At the ωB97M(2)//PBE0-D3(BJ) level, the gas-phase reaction Bi(NEtMe)3 → Bi(NHMe)(NEtMe)2 + C2H4 (remark: not checked against measurements) shows a one-step enthalpy of the transition state relative to the reactants at 298 K of 254.8 kJ/mol. At the HSE06 ΔSCF on r²SCAN+rVV10 geometries level, a Cl atom (in Cl2HHfO; bonded to Hf) of the adsorbed product of the step O-HfCl3* + H2O → O-HfCl2(OH)* + HCl (earlier: HfCl4 binds at O-H and loses Cl as HCl) on hydroxylated monoclinic HfO2(-111), with 2.3 terminal OH and 2.3 bridging OH per nm² (coverage 0.76 per nm²) (remark: not checked against measurements; the product may have lower forms) shows a Cl 2p3/2 BE shift (reference: Cl attached to Hf in HfCl₄ vapor) of -2.24 eV. At the transition-state theory on rev-vdW-DF2//r²SCAN+rVV10 level, the reaction N-H* + HfCl4 → N-HfCl3* + HCl on Si₃N₄ (amorphous, 4.3 F and 4.3 NH per nm² of surface) (surface cell area 1.16 nm², p = 10 Pa) (remark: this method missed its lab check on sticking probabilities; its edge-sharing tetrahedra may be unusually reactive; one patch of a glass that a learned potential made; the slab has a lower form; with estimated vibrations) shows an Arrhenius activation energy at 250 °C, relative to the adsorbed state of 0.98 eV, a log10(k/s⁻¹) from the adsorbed state at 250 °C of 3.6, a common logarithm of the rate coefficient for the reverse process (per second) at 250 °C of 10.4 and a log10 of the reactive sticking coefficient at 250 °C of -6.6. At the r²SCAN+rVV10 level, a parallel bilayer of WS2 on MoS2 with its upper layer shifted 7/12 of the cell's long diagonal from AbA AbA stacking (sites lettered from the bottom, anions in capitals, strained to a common lattice, AbA BcB is at 1/3) (remark: not checked against measurements) shows an energy relative to AbA BcB stacking of 7.33 meV per unit cell, an interlayer spacing d (between the facing atomic planes) of 3.180 Å and a dipole potential step (upper vacuum relative to lower vacuum) of 63.8 mV. According to HSE06, LuZn₁₂ (space group I4/mmm, no. 139) (r2SCAN-optimized geometry) has a ballistic-limit conductance per cross-sectional area, current crossing the (001) plane of 0.600 ×10¹⁵ S/m², a ballistic-limit conductance per cross-sectional area, current crossing the (100) plane of 0.388 ×10¹⁵ S/m², a ballistic-limit conductance per cross-sectional area, current crossing the (110) plane of 0.407 ×10¹⁵ S/m², a ballistic-limit conductance per cross-sectional area, current crossing the (101) plane of 0.557 ×10¹⁵ S/m² and a ballistic-limit conductance per cross-sectional area, current crossing the (111) plane of 0.529 ×10¹⁵ S/m². At the r²SCAN+rVV10 level, a surface Ru atom (bonded to H, 6 Al and 4 Ru; 0.1 Å above the adsorbate-free surface's top heavy atom) beside reacted SiH(NMe2)3 (split into C6H18N3Si (on Ru) and H (on Ru)) on clean (110) surface of RuAl (surface coverage 1.00 nm⁻²) (remark: other products may be lower) shows a bonded Ru–H distance of 1.86 Å, a smallest bond length d(Ru–Al) of 2.57 Å, a largest bonded Ru–Al distance of 2.62 Å, a smallest bonded Ru–Ru distance of 2.95 Å and a d_max(Ru–Ru) of 3.03 Å. At the RPBE//r²SCAN+rVV10 level, the reaction BuSH → SBu* + H* (by S-H scission, on the surface's metal atoms; BuSH = butanethiol) on (2×2) oxygen-covered Ru(0001) surface (¼ ML in threefold hcp sites) (supercell area of 1.01 nm²) (remark: r2SCAN+rVV10 missed its lab check on barriers) shows a reaction barrier from the adsorbed state of 0.78 eV and a transition-state energy relative to the separated reactants of 0.43 eV. According to r²SCAN+rVV10, the band of the Ge-O stretch of OH bonded to Ge (2 modes per cell) at the reacting site before the step O-H* + HfCl4 → O-HfCl3* + HCl on OH/H-terminated Ge(100)-(2×1) (one of each per dimer, all OH on the same side of the dimer row) (simulation cell of 1.3 nm²) has a mean harmonic wavenumber weighted by IR intensity of 654 cm⁻¹ and a harmonic freq. (deuterated, H → D) of 641 cm⁻¹. According to r2SCAN, barium-doped ZrO₂ in the polar Pca2_1 phase, Ba on 3.12% of cation sites with compensating V_O on 1.56% of O sites ((001) film, -2% biaxial strain, Zr₃₁BaO₆₃ SQS cell, homogeneous polarization switching via Pbcm with O crossing the cation planes) (remark: not checked against measurements) has a polarisation switching barrier of 119.9 meV per formula unit, an end-point energy difference of the switching path (final minus initial) at fixed dopant arrangement of -0.1 meV per formula unit and a ferroelectric polarization Ps along c, half of the total reversal 2P_s of 62.1 μC/cm2. According to r²SCAN+rVV10, the etch step (*Si)GeBr3 + HCl(g) → *SiH + GeBr3Cl(g) (HCl breaking the last Ge-Si back bond) on H-terminated Si(111) (one H per surface Si atom) (in-plane cell area of 1.15 nm²) (remark: its k-points omit Γ, so the gap may be too wide) has a lowest unoccupied energy level of the slab relative to vacuum after the reaction step and removal of any gaseous product of -3.62 eV. According to rev-vdW-DF2//r²SCAN+rVV10, the reaction aniline → C6H6N* + H* (by C-H scission) on bare (0001) face of cobalt (supercell area of 0.84 nm²) (remark: r2SCAN+rVV10 missed its lab check on barriers) has a reaction barrier from the adsorbed state of 0.95 eV and a transition-state energy relative to the separated reactants of -0.86 eV. At the r2SCAN level, a Zn atom (bonded to 4 O; 2.56 Å from the defect) at interstitial H (charge -1; as a hydroxyl; nearest metals Zn at 2.6 Å, In at 2.8 Å, In at 2.8 Å, Zn at 2.9 Å and Zn at 3.1 Å) in low-density a-InGaZnO₄ (ρ = 4.75 g/cm³) (remark: such values missed their lab check; a learned potential made the glass; it may ionize in a larger cell; metals trap two of the electrons, and in HSE06 such forms are almost never as stable as charge +1) shows a C_Q(⁶⁷Zn) of -16.5 MHz and an EFG tensor asymmetry of 0.47. According to optB88-vdW//rev-vdW-DF2, the β-Mo₂N(001) surface reaction Mo(NH₂)I₂(ad) + H(ad) → Mo(NH₂)I(ad) + HI(ad) (Mo/N termination) (remark: this method puts whole depositions too far uphill; the program warned about an electronic state) has a reaction energy E_rxn, non-interacting separate adsorbates of 1.82 eV. According to HSE06 on r²SCAN geometries, Lu-doped InGaZnO₄ (R3m, 11.1% of In sites substituted, 1.4×10²¹ cm⁻³) (Ga and Zn ordered into separate layers, periodic impurities in the neutral charge state, lattice vectors from r2SCAN before doping, SOC off) (remark: not checked against measurements) has a v_doped/v_undoped (conduction band velocity, supercell folding corrected, at the filling level for one electron per dopant) of 0.99, a spectral weight of the unfolded conduction band at the hypothetical EF for n = N_dopant of 98 %, a fraction of conduction-band weight on lutetium at the level one electron per dopant would fill to of 0.9 % and a percentage contribution of the replaced atom to the undoped conduction band, at the level it would fill to if each dopant gave one electron of 2.9 %. According to LAK on r²SCAN geometries, an O atom (bonded to 2 In and 2 Zn; 3.17 Å from the defect) at interstitial H (charge -1; as a hydroxyl; nearest metals Ga at 2.5 Å, In at 2.5 Å, In at 2.6 Å, In at 2.7 Å and Zn at 2.8 Å) in amorphous phase of In-Ga-Zn-O with 1:1:4 cation stoichiometry (remark: such values missed their lab check; a learned potential made the glass; it may ionize in a larger cell; metals trap two of the electrons, and in HSE06 such forms are almost never as stable as charge +1; includes a lasting rearrangement of the glass) has a ¹⁷O quadrupolar coupling constant C_Q of 2.67 MHz. At the transition-state theory on rev-vdW-DF2//r²SCAN+rVV10 level, the reaction Si(nPr)Cl3 → SiC3H7Cl2* + Cl* (Si(nPr)Cl3 = trichloro(propyl)silane) on bare Cu(111) (0.88 nm² cell, gas at 10 Pa) (remark: this method missed its lab check on sticking probabilities; with estimated vibrations) shows a log10(k/s⁻¹) from the adsorbed state at 250 °C of 3.2. According to ωB97M(2)//PBE0-D3(BJ), the gas-phase reaction Bi(SMe)3 → Bi(SMe)2 + SMe (remark: not checked against measurements) has a bond dissociation enthalpy (BDE) at 298 K of 213.4 kJ/mol. At the r²SCAN+rVV10 level, free-standing graphene with a four-atom hole (one C and its three neighbours) (in a periodic sheet of 68 atoms) shows a work function of 4.83 eV. At the HSE06 on r²SCAN geometries level, a Ga atom (bonded to 4 O at 1.83 to 1.92 Å) in amorphous gallium zinc oxide with an atomic Ga:Zn ratio of 5:1 (pristine structure from quench run 2) (remark: such values missed their lab check; a learned potential made the glass) shows a ⁷¹Ga NMR quadrupolar coupling parameter C_Q of -11.7 MHz. At the ωB97M-V//ωB97X-D3(BJ) level, gaseous RuBr2(CO)3 (name: dibromotricarbonylruthenium) shows a GS spin multiplicity of 1. At the r²SCAN-D4//ωB97X-D3(BJ) level, the gas-phase dissociative electron attachment e⁻ + PdO2 → PdO⁻ + O (remark: not checked against measurements; a ground state's spin is unsure) shows a reaction threshold energy from thermochemistry at 0 K of 1.46 eV. At the HSE06 on r²SCAN geometries level, 3C-SiC (F-43m) with P on 3.7% of the Si sites (1.8×10²¹ cm⁻³) (periodic array of neutral dopants, at the undoped r2SCAN lattice, no spin-orbit coupling) (remark: not checked against measurements) shows a ratio of free-electron concentration to dopant concentration of 1 and a calculated undoped band-gap energy Eg0 of 2.224 eV. At the transition-state theory on HSE06-D3(BJ)//r²SCAN+rVV10 level, the reaction O-H* + RuO4 → O-RuO3(OH)* at a full inhibitor layer of trimethoxy(propyl)silane (bound by Si(nPr)(OMe)3 + H* → SiC5H13O2* + CH4O; 2.8 per nm²) on amorphous SiO₂ surface bearing 4.1 OH groups per nm² (surface cell area 1.45 nm², p = 10 Pa) (remark: not checked against measurements; an unconfirmed saddle; its electronic state is in doubt; one patch of a glass that a learned potential made; the product can fall back, so it assumes a further step that takes 1 s; the slab has a lower form; with estimated vibrations) shows a log10(net TOF / s⁻¹) at 150 °C, without competing reactions of -33.9, a log10(net TOF / s⁻¹) at 250 °C, without competing reactions of -29.8 and a log10(net TOF / s⁻¹) at 350 °C, without competing reactions of -26.9. At the ωB97M-V//ωB97X-D3(BJ) level, the gas-phase fragmentation of NbF₃Cl₂⁺ to F⁺ and neutral NbF₂Cl₂ (remark: not checked against measurements) shows a reaction energy for dissociation at 0 K of 11.30 eV.